Ge dangling bond (backed by two Ge and one Si) with added OH near the interface of SiO2 on relaxed Si0.25Ge0.75(001), 0.5 Å into the Si0.25Ge0.75 from interface 2
functional: HISS
remark: one site in one model; one charge is only metastable; a lower structure may be missing; the passivant doesn't stay bonded at the defect; the defect moves or rebonds away from this site; its rebonding leaves an atom further out short of a bond; its depth differs with its charge; the same calculation in HSE06 missed its lab check
transition level above valence band of Si0.25Ge0.75 (0/-1): 1.65 eV